Simulation summary

We ran PBEsol on vacancy-compensated La-doped Hf0.25Zr0.75O2 (monoclinic, P21/c) with 12.5% La on cation sites and 3.12% vacancies on O sites (σ = 0, single SQS configuration, Zr21Hf7La4O62) and found that its mean static permittivity (at fixed strain) is 21.1, its lowest principal static permittivity (at fixed strain) is 18.2, its middle principal static permittivity (at fixed strain) is 21.7 and its highest principal static permittivity (at fixed strain) is 23.5. When a complex of a hafnium atom occupying an aluminum lattice site and a beryllium atom occupying an aluminum lattice site (HfAl–BeAl) in wurtzite AlN (charge -1, spin 1/2, about C1 symmetry, nucleus: Al with 4 N at 1.87 to 1.90 Å, 5.41 Å from the atom with the most spin) is calculated with PBEsol on HSE06 geometries, the quadrupole coupling eQVzz/h of ²⁷Al is 1.96 MHz and the net spin on the atom (in its Voronoi cell) is 0.008 electrons. When an O dangling bond (backed by one Si) with added F near the interface of SiO2 on the polar faces of 4H-SiC (3.3 Å into a-SiO2 from interface 1 (a-SiO2 on Si-face (0001) 4H-SiC)) is calculated with r2SCAN (remark: one site in one model; the site was built around H, so may be tight; a lower structure may be missing; the passivant doesn't stay bonded at the defect; the defect moves or rebonds away from this site; its depth differs with its charge; not checked against measurements), the passivation reaction energy (negative if exothermic) exchanging atoms with F2 molecules (Fermi level at mid-gap of 4H-SiC) is -3.95 eV and the passivation reaction energy (negative if exothermic) from HF, releasing 1/2 H2 (Fermi level at mid-gap of 4H-SiC) is -1.13 eV. We ran r2SCAN + harmonic transition-state theory on an excess boron atom in a-Ta2N (averaged over the simulated samples, no tunneling contribution) (remark: not checked against measurements; a most stable site has a host atom moved to another place, and a lower one may have been missed; an unconverged hop may be higher; a site's energy may be too low, if the glass itself settled; for H in metallic glasses such barriers are mostly above the measured ones; a learned potential made the glass; may be off by several orders of magnitude) and found that its log10 of the diffusivity in m²/s (25 °C) is -63.3, its log10 of the diffusivity in m²/s (100 °C) is -51.9 and its log10 of the diffusivity in m²/s (400 °C) is -31.7. When an O vacancy occupied by a single H atom in amorphous In-Sn-Zn-O (In:Sn:Zn = 4:1:1) is calculated with HSE06 (relaxed in HSE06) (remark: a learned potential made the glass; not checked against measurements; the RPA puts such levels lower in energy; some of its traps are shallow in r2SCAN, and may ionise in a larger cell; leaves out sites that trap nothing; at some sites another trap is over 1 eV lower), the standard deviation over sites of the transition level (+1/-1) is 0.35 eV. When the band of the bend of OH bonded to Ga (mixed with the rock of CH3 bonded to Si; one mode per cell) at the reacting site after the step O-H* + SiMe3(NMe2) → O-SiMe3* + HNMe2 on amorphous InGaZnO4 surface model (OH coverage = 6.9 nm⁻²) (in-plane cell area of 1.2 nm²) is calculated with PBEsol (remark: not checked against measurements; one small patch, and a learned potential made the glass; the product may have lower forms), the infrared intensity (per cell, field normal to the surface) is 14 km/mol. We ran r2SCAN on an In atom (bonded to 5 O at 2.08 to 2.26 Å) in amorphous indium zinc oxide with an atomic In:Zn ratio of 1:1 (pristine, quenched model 6) (remark: such values missed their lab check, which had only other elements; a learned potential made the glass; the sign means little, as η is near 1) and found that its quadrupole coupling C_Q of ¹¹⁵In is -140 MHz and its field-gradient asymmetry η is 0.95. When the (111) surface of InSb (space group F-43m) (18.9 Å slab, with a stepped cut in a cell of 9.27 × 9.27 Å at 60°, on one of the slab's two faces, for the In atom 2.07 Å below the outermost atom) is calculated with r2SCAN (remark: may depend on the slab's thickness), the Bader charge is 0.56 e and the shortest In-Sb distance is 2.877 Å. We ran r2SCAN on a Zn atom (bonded to 4 O; to 5 O without the defect; 3.35 Å from the defect) at an O vacancy holding two H (charge 0; as two H on metals; the missing O was bonded to 2 Ga and 2 Zn; nearest metals Zn at 1.9 Å, Ga at 2.0 Å, Ga at 2.1 Å, Zn at 2.4 Å and Zn at 3.4 Å) in amorphous multicomponent oxide with In, Ga and Zn cations in a mole ratio of 1:3:2 (remark: not checked against measurements; a learned potential made the glass; with the core hole its sign may differ) and found that its initial-state Zn 1s binding-energy shift (relative to its element's mean in the defect-free film) is 0.12 eV and its initial-state Zn 1s binding-energy shift (relative to the same atom without the defect) is 0.16 eV. When Cu on Sn's site in rutile SnO2 (space group P42/mnm) (charge -1, 2 unpaired electrons, no free-carrier scattering, 1e20 defects/cm³, averaged over directions) is calculated with r2SCAN + T-matrix and Boltzmann transport (remark: this method missed its lab check on dopants that give free carriers; the defect's scattering is probably a little low; leaves out scattering by the defect's spin or reorientation), the lattice thermal conductivity at 300 K (with only the defect's force-constant change) is 40.3 W/(m K). We ran HSE06-D3(BJ)//r2SCAN+rVV10 on the reaction O-H* + (O)2SiCl2* → (O)3SiCl* + HCl (later ligand exchange; following O-H* + SiCl4 → O-SiCl3* + HCl and then O-H* + O-SiCl3* → (O)2SiCl2* + HCl; the grafted Si is bonded to three O of the surface) on hydroxylated monoclinic HfO2(001), with 7.6 bridging OH per nm² (1.06 nm² cell) (remark: r2SCAN+rVV10 missed its lab check on barriers; the products lie above the transition state; the saddle covers only part of the step; the saddle may be that of another motion) and found that its activation barrier is 1.39 eV and its overall barrier (largest rise from any state to a later one, desorption included) is 2.27 eV. When the etch step HF(g) → F (on 1 Ta) + H (on 1 C) (HF breaking its H-F bond) on bare TaC(100) (1.29 nm² cell) is calculated with r2SCAN+rVV10 (remark: not checked against measurements), the adsorption energy before reaction (negative if bound) is -0.55 eV and the reaction energy (from the separated reactants to the product) is -1.42 eV. When a complex of a nitrogen atom occupying an oxygen lattice site and a fluorine atom occupying an oxygen lattice site (NO–FO) in anatase (TiO2) (charge 0, Cs symmetry, atom: the defect's N, with 3 Ti as neighbours) is calculated with r2SCAN, the single-atom (Einstein) wavenumber (stiffest axis, with all other atoms held) is 756 cm-1, the single-atom (Einstein) wavenumber (middle axis, with all other atoms held) is 603 cm-1 and the single-atom (Einstein) wavenumber (softest axis, with all other atoms held) is 355 cm-1. When the reaction CH3OH* → CH3* + OH* on Ir(111) precovered with 1.9 (MeCp) per nm² (in-plane cell area 1.61 nm²) is calculated with harmonic transition-state theory on r2SCAN+rVV10//rev-vdW-DF2 (remark: the same calculation in rev-vdW-DF2 missed its lab check on clean surfaces' barriers), the log10 of the forward rate constant in s⁻¹ (200 °C) is -8.2, the log10 of the forward rate constant in s⁻¹ (300 °C) is -4.7, the log10 of the forward rate constant in s⁻¹ (400 °C) is -2.3, the log10 of the backward rate constant in s⁻¹ (300 °C, per site at unit coverages) is -8.4 and the log10 of the reaction probability per collision from the gas (300 °C, if the layer doesn't block it) is -14.8. When a complex of a carbon atom occupying an oxygen lattice site and a carbon atom occupying an oxygen lattice site (CO–CO) in monoclinic ZrO2 (charge -1, spin 1/2, on the O site with 4 Zr at a mean 2.21 Å and the O site with 3 Zr at a mean 2.09 Å, about C1 symmetry, nucleus: C with 1 C at 1.44 Å and 3 Zr at 2.17 to 2.26 Å, part of the defect and with the most spin) is calculated with HSE06 (remark: this charge is never the stable one), the principal ¹³C hyperfine value (smallest in size) is -8.76 MHz, the principal ¹³C hyperfine value (middle in size) is -9.76 MHz, the principal ¹³C hyperfine value (largest in size) is 76.6 MHz and the core-polarization part of the isotropic ¹³C hyperfine coupling is -32.6 MHz. When the reaction SiH2Cl2* → SiH2Cl* + Cl* on Si-terminated IrSi(011) (axes b < a < c) precovered with 8.9 Cl per nm² (in-plane cell area 1.57 nm²) is calculated with r2SCAN+rVV10//rev-vdW-DF2 (remark: the same calculation in rev-vdW-DF2 missed its lab check on clean surfaces' barriers; the layer rearranges into a higher form than its reference, and a lower one may exist; the clean surface's value is doubtful), the energy of the transition state less that on the clean surface, both relative to the gas is 0.86 eV.